Computed values

Q: What does r²SCAN give for Mn9Fe4Ga11 intermetallic [Cmmm]?
A: The bulk modulus is 98 GPa.

Q: What does RPBE give for a (100)-oriented surface of Fe4In intermetallic [I4/m]?
A: The adsorption energy of O by RPBE is -0.43 eV, the adsorption energy of C by RPBE is 1.74 eV and the adsorption energy of C less that of O by RPBE is 2.167 eV.

Q: What does G₀W₀@r²SCAN (with r²SCAN's spin-orbit coupling added) give for the lithium bismuth bromide LiBiBr4 [P2/c]?
A: The computed least direct gap by G0W0 with spin-orbit coupling is 3.56 eV and the computed excess of the least direct gap over the band gap by G0W0 with spin-orbit coupling is 0.18 eV.

Q: What does r²SCAN give for Sc5Co intermetallic [C2/m]?
A: The bulk modulus is 61 GPa.